{"formula": "tetragonal CsAgMgTe2", "sg": "I-4m2", "case": "+3% uniaxial strain along [100]", "xc": "B3LYP", "calculated band-gap energy [eV]": 2.81}
{"formula": "hexagonal tantalum(IV) selenide", "sg": "P-6m2", "case": "-2% biaxial strain in the (0001) plane", "xc": "rVV10", "remark": "without LO-TO splitting", "maximum zone-center phonon frequency (no LO-TO splitting) [cm⁻¹]": 262}
{"formula": "trigonal GaAl2BAs4", "sg": "P3m1", "xc": "r2SCAN-L", "remark": "doubtful: the gap is so narrow that the bands may be inverted", "electron band mass [m0]": 0.09}
{"formula": "InAl2AsPSb", "sg": "C2", "xc": "N12", "polycrystalline shear modulus in the Voigt-Reuss-Hill approximation [GPa]": 34.59, "E_Hill [GPa]": 88.33, "ω_max(Γ) of the simulation cell [cm⁻¹]": 402.2, "ΔE_mix vs. Imm2 InAl2P2Sb and Imm2 InAl2As2Sb [meV atom⁻¹]": 0.769, "Poisson's ratio (Voigt–Reuss–Hill average)": 0.277, "Vickers hardness HV from an empirical formula [GPa]": 5.224}
{"formula": "NaCl-type cadmium(II) sulfide", "case": "-1% biaxial strain in the (110) plane", "xc": "HSE06", "calculated band-gap energy [eV]": 1.17, "experiment": "unstrained CdS (greenockite, P63mc): band gap = 2.4 eV"}
{"formula": "orthorhombic BaZnTe2O7", "sg": "Ama2", "case": "at 5 GPa", "xc": "PBEsol", "static dielectric constant ε0": 14.9}
{"formula": "orthorhombic Sc2SnTe4", "sg": "Cmmm", "xc": "HSE06", "V/N [Å³/atom]": 29.6}
{"formula": "rhombohedral P2Te2S", "sg": "R-3m", "xc": "rVV10", "lowest zone-center optical phonon frequency (negative if imaginary) [cm⁻¹]": -72.68}